titanium palladium arsenide (Ti2PdAs2) (P6_3/mmc, no. 194); r2SCAN; Ti 3d partial density of states at the Fermi level per eV per Ti atom 0.68; Pd 4d partial density of states at the Fermi level per eV per Pd atom 0.092; As 4s partial density of states at the Fermi level per eV per As atom 0.014; As 4p partial density of states at the Fermi level per eV per As atom 0.031
Mg8Rh2Ga (C2/m); r2SCAN; Rh 4d partial density of states at the Fermi level per eV per Rh atom 0.37; Ga 4s partial density of states at the Fermi level per eV per Ga atom 0.048; Ga 4p partial density of states at the Fermi level per eV per Ga atom 0.46
Sc-Ni-Ga compound Sc3Ni6Ga2 (Im-3m, no. 229); r2SCAN; Sc 3d partial density of states at the Fermi level per eV per Sc atom 0.58; Ni 3d partial density of states at the Fermi level per eV per Ni atom 0.45; Ga 4s partial density of states at the Fermi level per eV per Ga atom 0.016; Ga 4p partial density of states at the Fermi level per eV per Ga atom 0.49
Co3Ni4Rh2 (C2/m); r2SCAN; Co 3d partial density of states at the Fermi level per eV per Co atom 0.96; Ni 3d partial density of states at the Fermi level per eV per Ni atom 0.68; Rh 4d partial density of states at the Fermi level per eV per Rh atom 0.57
V-Fe-Ni compound VFe5Ni6 (C2/m, no. 12); r2SCAN; V 3d partial density of states at the Fermi level per eV per V atom 0.90; Fe 3d partial density of states at the Fermi level per eV per Fe atom 0.47; Ni 3d partial density of states at the Fermi level per eV per Ni atom 0.34
tantalum ruthenium germanide (Ta3Ru4Ge) (Pmmm, no. 47); r2SCAN; Ta 5d partial density of states at the Fermi level per eV per Ta atom 0.73; Ru 4d partial density of states at the Fermi level per eV per Ru atom 0.62; Ge 4s partial density of states at the Fermi level per eV per Ge atom 0.12; Ge 4p partial density of states at the Fermi level per eV per Ge atom 0.15
Yb-Fe-Al compound YbFe4Al8 (I4/mmm, no. 139); r2SCAN; Yb 5d partial density of states at the Fermi level per eV per Yb atom 0.40; Yb 4f partial density of states at the Fermi level per eV per Yb atom 1.31; Fe 3d partial density of states at the Fermi level per eV per Fe atom 0.83; Al 3p partial density of states at the Fermi level per eV per Al atom 0.18
lanthanum gold carbide (La3AuC) (C2/m, no. 12); r2SCAN; La 5d partial density of states at the Fermi level per eV per La atom 0.61; La 4f partial density of states at the Fermi level per eV per La atom 0.053; Au 5d partial density of states at the Fermi level per eV per Au atom 0.042; C 2p partial density of states at the Fermi level per eV per C atom 0.14
LiMn3Br8 (R-3m); r2SCAN+U+rVV10; Mn 3d partial density of states at the Fermi level per eV per Mn atom 0.64; Br 4p partial density of states at the Fermi level per eV per Br atom 0.85
Mg-Al compound Mg2Al17 (R-3m, no. 166); r2SCAN; Al 3p partial density of states at the Fermi level per eV per Al atom 0.27
palladium gallium silicide (Pd8GaSi2) (C2/m, no. 12); r2SCAN; Pd 4d partial density of states at the Fermi level per eV per Pd atom 0.26; Ga 4s partial density of states at the Fermi level per eV per Ga atom 0.081; Ga 4p partial density of states at the Fermi level per eV per Ga atom 0.43; Si 3p partial density of states at the Fermi level per eV per Si atom 0.38
lanthanum cobalt silicide (LaCo2Si) (P6_3/mmc, no. 194); r2SCAN; La 5d partial density of states at the Fermi level per eV per La atom 0.92; La 4f partial density of states at the Fermi level per eV per La atom 0.090; Co 3d partial density of states at the Fermi level per eV per Co atom 0.86; Si 3p partial density of states at the Fermi level per eV per Si atom 0.20